Task: estimate the LC-ωPBE-D3(BJ)/SMD//B3LYP-D4 result for the aqueous reaction NH3 + Si(OH)(OSiH3)3 → Si(OH)(NH2)(OSiH3)2 + SiH3(OH) (undissociated molecules at 1 mol/L in pure water, no explicit solvent) (remark: checked against only a few measurements).
Answer: ΔG of reaction (25 °C) 49.7 kJ/mol

Q: What does ωB97M-V/SMD//B3LYP-D4 give for the aqueous cleavage of the Ge-Si bond of GeH(GeH3)2-SiH3 (a cluster model of SiGe) by F⁻ (3 further explicit waters, etchant at 1 mol/L, direct path with no adduct) (remark: this method missed its lab check; no saddle was found, so a constrained structure stands in for it)?
A: The ΔG(TS1) vs. separated reactants (Ge-F forms, Ge-Si breaks, 25 °C) is 169.7 kJ/mol and the ΔG‡(TS2) with respect to the separated reactants for Ge–O bond formation at 25 °C is 171.7 kJ/mol.

Q: What does scalar-relativistic r²SCAN give for a free pair of neutral barium and mercury atoms (in the lowest electronic state located)?
A: The energy of the HOMO with the atoms 1.5 Å apart is -3.09 eV, the energy of the HOMO with the atoms 1.6 Å apart is -2.99 eV, the energy of the HOMO with the atoms 1.8 Å apart is -2.76 eV, the energy of the HOMO with the atoms 2 Å apart is -2.54 eV, the energy of the HOMO with the atoms 2.2 Å apart is -2.37 eV and the energy of the HOMO with the atoms 2.4 Å apart is -2.91 eV.

Q: What does DFT-r2SCAN give for an O atom (bonded to 2 In and 1 Zn; 2.52 Å from the defect) at an O vacancy holding two H (charge 0; as two H on metals; the missing O was bonded to 2 In and 1 Ga; nearest metals Ga at 1.7 Å, In at 2.0 Å, In at 2.4 Å, Ga at 3.3 Å and Zn at 3.8 Å) in amorphous InGaZnO4 of low density (4.75 g/cm³) (remark: such values missed their lab check; a learned potential made the glass)?
A: The ¹⁷O C_Q is 5.30 MHz and the ηQ is 0.64.

Q: What does RPBE//rev-vdW-DF2 give for the reaction H2* → 2 H* on Sc/Si-terminated ScSi(010) (axes c < a < b) (remark: not checked against measurements)?
A: The reaction energy with each species adsorbed separately is -0.55 eV.

Q: What does rev-vdW-DF2 give for atomic fluorine occupying a subsurface interstice of the stepped Mo(321) facet (5.4 F/nm² adlayer (3 per cell), weakest-bound atom placed in its most stable position at most 2.15 Å beneath the surface, all others adsorbed) (remark: this method missed its lab check on pure metals)?
A: The relative energy (on-surface fluorine taken as zero) is 5.40 eV.

Q: What does r²SCAN ΔSCF on r²SCAN+rVV10 geometries give for an N atom (in NH; bonded to H, and to 3 Ru of the surface) of reacted atomic N (turned into NH (with H from the slab, on Ru)) on 1 ML H(fcc)/Ru(0001) (at a coverage of 0.99/nm²) (remark: not checked against measurements; other products may be lower)?
A: The N 1s CLS relative to N coordinated to 3 H in an isolated NH3 molecule, with the pre-adsorption surface work function added is -3.07 eV, the N 1s binding-energy shift excluding final-state relaxation, with the pre-adsorption surface work function added (reference: N bonded to 3 H in gas-phase NH3) is 2.43 eV and the relaxation contribution to the N 1s chemical shift relative to N bonded to 3 H in the free NH3 molecule, after addition of the adsorbate-free substrate's work function is -5.50 eV.

Q: What does transition-state theory on r²SCAN+rVV10 give for the reaction N-H* + Ru(tmm)(CO)3 → N-Ru(CO)3(tmm·H)* (Ru(tmm)(CO)3 = tricarbonyl(trimethylenemethane)ruthenium) at a full inhibitor layer of benzenethiol (bound by PhSH + NH2* → C6H5S* + NH3; 3.4 per nm²), less one molecule per cell, on amorphous Si3N4 with 4.3×10¹⁴ cm⁻² NH2 and 4.3×10¹⁴ cm⁻² NH (1.16 nm² supercell, gas pressure 10 Pa) (remark: not checked against measurements; its edge-sharing tetrahedra may be unusually reactive; one patch of a glass that a learned potential made; the product can fall back, so it assumes a further step that takes 1 s; the slab has a lower form; with estimated vibrations)?
A: The log10 of the net rate per site in s⁻¹ at 150 °C, ignoring competing reactions is -15.5, the log10 of the net rate per site in s⁻¹ at 250 °C, ignoring competing reactions is -15.2 and the log10 of the net rate per site in s⁻¹ at 350 °C, ignoring competing reactions is -14.9.

Task: estimate the RPBE on rescaled r²SCAN geometries result for a suspended (110)-oriented film, 1.05 nm in thickness, of AlRh [Pm-3m] (5 atomic layers thick, top surface covered by an ordered chlorine overlayer at 8 atoms nm⁻²) (remark: this method missed its lab check on elements' work functions).
Answer: WF (avg. of top and bottom faces) 4.90 eV

Task: estimate the rev-vdW-DF2 result for free-standing single layer of 1T-SnS2 with one adsorbed lithium atom (remark: depends on the cell's size; not checked against measurements).
Answer: binding energy of the free neutral atom to the sheet (positive if bound) 2.97 eV

Q: What does RPBE//rev-vdW-DF2 give for the bond scission of adsorbed SiH3SiH2 that gives SiH3* and SiH2* on the Si-terminated (111) surface of NiSi2?
A: The intrinsic activation energy of the surface step, from the adsorbed reactant is 0.81 eV.

Q: What does r²SCAN+rVV10 give for a gain peak (mostly the bend of OH bonded to two Al and Hf) in the infrared difference spectrum (after less before, reacting groups only, field normal to the surface, 20 cm-1 line width) of the step O-H* + HfCl4 → O-HfCl3* + HCl on hydroxylated α-Al2O3(0001) surface with 15.3 bridging OH groups per nm² (1.4 nm² per periodic cell) (remark: such values missed their lab check in r2SCAN+rVV10; the product may have lower forms)?
A: The harmonic vibrational frequency is 1108 cm-1.

Q: What does r²SCAN on r²SCAN+rVV10 geometries give for an F atom (in CF2; bonded to C; one of 2 alike) of reacted CF2 (turned into CHF2O (with OH from the slab, on Si)) on α-cristobalite SiO2(101) with 4.9 single silanols per nm² (coverage 0.61 per nm²) (remark: other products may be lower)?
A: The Bader atomic charge q(F) in the electronic ground state is -0.67 e, the F Bader charge (core-hole state, incl. hole charge) is 0.06 e, the number of electrons gained by the adsorbate on core-hole formation from Bader analysis, which overestimates the charge transfer is 0.27 and the range of initial-state F 1s core-level shifts among like atoms (max − min) is 0.06 eV.

Q: What does HSE06 on r²SCAN geometries give for an O atom (bonded to 1 In, 2 Ga and 1 Zn; 3.39 Å from the defect) at an O vacancy holding one H (charge -1; as H on metal; the missing O was bonded to 1 In, 2 Ga and 1 Zn; nearest metals Ga at 1.6 Å, In at 1.8 Å, Ga at 2.1 Å, Zn at 2.6 Å and Zn at 3.6 Å) in amorphous In-Ga-Zn oxide (In:Ga:Zn = 1:2:1) (remark: such values missed their lab check; a learned potential made the glass; metals trap two of the electrons, and in HSE06 such forms are almost never as stable as charge +1)?
A: The ¹⁷O C_Q is -2.03 MHz.

Q: What does r²SCAN+rVV10 give for a lone Ir adatom on W-terminated WC(0001) with nothing else adsorbed?
A: The closest W separation at the diffusion saddle point (lowest-barrier hop) is 2.41 Å, the elevation above the unadsorbed surface's outermost atom at the activated state of the easiest hop is 1.88 Å, the QTAIM (Bader) charge at the saddle point of the lowest-barrier hop is -0.91 e and the abs(ms) of the adatom from Hirshfeld partitioning, saddle point of the lowest-barrier hop is 0.49 μB.

Q: What does DFT-r2SCAN give for an In atom (bonded to 5 O; 3.80 Å from the defect) at an O vacancy (charge 0; the missing O was bonded to 3 In; nearest metals In at 1.5 Å, In at 2.1 Å, In at 2.5 Å, Zn at 2.8 Å and Zn at 3.3 Å) in a-InGaZnO (In:Ga:Zn = 4:2:3) (remark: not checked against measurements; a learned potential made the glass; with the core hole its sign may differ)?
A: The In 1s XPS binding energy shift (initial-state approximation) referenced to the mean of all In sites in the defect-free film is 0.24 eV and the In 1s binding energy shift in the initial-state approximation, relative to the same atom without the defect is 0.10 eV.

Q: What does ωB97X-D3(BJ) give for the reactant complex of the gas-phase ligand exchange RhCl(PF3)2 + SiH2Cl2 → RhH(PF3)2 + SiHCl3 (singlet)?
A: The r_Si–Cl (bond formed during the reaction) is 3.02 Å and the Mayer bond order of the Si–Cl bond formed in the reaction is 0.08.

Task: estimate the DFT-r2SCAN result for a Zn atom (neighbours O at 1.95, 2.04, 2.10 and 2.28 Å; nearest metal Zn at 2.78 Å; 1.68 Å from the defect) at an O vacancy (charge +1; the missing O was bonded to 1 Ga and 3 Zn; nearest metals Zn at 1.7 Å, Zn at 1.7 Å, Zn at 2.5 Å, Ga at 2.8 Å and Zn at 3.1 Å) in a-InGaZnO (In:Ga:Zn = 1:3:6) (remark: not checked against measurements; a learned potential made the glass; the isotropic part lacks core polarization; this form is never the stable one in HSE06).
Answer: a_iso(⁶⁷Zn) 209 MHz, smallest-magnitude ⁶⁷Zn A-tensor principal component 200 MHz, intermediate-magnitude principal component of the zinc-67 hyperfine interaction 203 MHz and largest-magnitude ⁶⁷Zn A-tensor principal component 225 MHz

Q: What does LAK on r²SCAN geometries give for an O atom (bonded to 3 In; 3.48 Å from the defect) at interstitial H (charge -1; as a hydroxyl; nearest metals In at 2.7 Å, In at 2.7 Å, In at 2.8 Å, In at 3.0 Å and In at 3.1 Å) in amorphous In2O3 (a-In2O3) (remark: such values missed their lab check; a learned potential made the glass; it may ionize in a larger cell; metals trap two of the electrons, and in HSE06 such forms are almost never as stable as charge +1)?
A: The ¹⁷O C_Q is 4.25 MHz.

Q: What does ωB97M(2) with measured sublimation enthalpies and rev-vdW-DF2's formation energy of the solid give for the reaction IrCp(CO)2(g) + 4 AlH(CH3)2(g) → IrAl(s) + AlCp(g) + 2 Al(CH3)3(g) + 2 CO(g) + H2(g) + 2 CH4(g) (remark: the same calculation in ωB97M-V missed its lab check)?
A: The ΔHr at 298 K is -2.50 eV.

Task: estimate the HISS result for self-localized holes in the peroxide configuration (q = +2) in an amorphous In-Zn-O network with 2 In to every 1 Zn (on atoms within a few Å of an O site at the top of the valence band, originally bonded to Zn at 1.90 Å, Zn at 2.06 Å, In at 2.19 Å, In at 2.34 Å, Fermi level at the conduction band minimum, against the perfect film) (remark: a learned potential made the glass; not checked against measurements, and a related check on crystals missed; one site in one model).
Answer: E_f (q = +2) 2.94 eV

Q: What does DFT-r2SCAN give for 3C-SiC (F-43m) containing 3.0×10²¹ cm⁻³ of substitutional In_Si (6.25% of the Si sublattice) (ordered array of charge-neutral dopants, undoped r2SCAN cell parameters, dopant point group -43m) (remark: not checked against measurements)?
A: The average bond length around In is 2.119 Å, the distance of In from the ideal lattice position is 0.00 Å and the average nearest-neighbor distance of the replaced atom in the undoped crystal is 1.887 Å.

Task: estimate the ωB97M-V//r²SCAN+rVV10 with a CCSD(T) cluster correction result for the etch step (*Si)GeH2F → *SiH + GeHF(g) (GeHF leaving) on Si(111) terminated with one H per outermost Si atom (1.15 nm² slab cell) (remark: r2SCAN+rVV10 missed its lab check on desorption; other bonds change too).
Answer: energy of reaction with the products at infinite separation 1.50 eV

Task: estimate the HSE06-D3(BJ)//r²SCAN+rVV10 result for the reaction GeH3* + H* → GeH2* + H2(g) (elimination from an adsorbed fragment; the group's H leaves with the other site's H) at two bonded surface atoms (Ge-GeH3 and Ge-H) on Si(110) surface with all other surface sites capped by H (in-plane supercell area 1.25 nm²) (remark: not checked against measurements).
Answer: reaction energy to the separated products at the best site found 1.54 eV